AuV/a-ZrO2 interface / r2SCAN meta-GGA (remark: a learned potential made the glass) / Φm,vac (separated metal slab) 4.18 eV / work of adhesion Wad for rigid separation 2.15 J/m2